Calculated properties

## IrSbTe (100) (Pca21, No. 29), 12.8 Å thick film
DFT (PBEsol) results
conduction band minimum below the vacuum level: 4.65 eV

## hcp magnesium
DFT-LDA results
remark: doubtful
average DOS within approximately ±0.4 eV of the Fermi level: 0.365 states/eV per atom

## wurtzite mercury telluride (10-10), 12.0 Å thick film
HSE03 results
ionisation energy: 5.15 eV
lab value: HgTe (F-43m): ionisation energy 5.5 eV (photoelectric threshold)

## SrCaZrRuO6 (I-4, No. 82)
DFT (PBEsol) results
formation energy per atom: -2.61 eV per atom